amorphous Al1O1.29N0.14 on SiGe
functional: dielectric-dependent PBE0
remark: a learned potential made the glass; this method failed its lab check
calculated forbidden gap width of the dielectric: 6.478 eV

P4/mbm Nb3Si2(111) on P42/mnm NiF2(100)
functional: r2SCAN+rVV10 with HSE06 band edges
remark: this method failed a lab check: a barrier's change between two metals on one substrate
electron barrier height: 2.21 eV
hole barrier height: 3.78 eV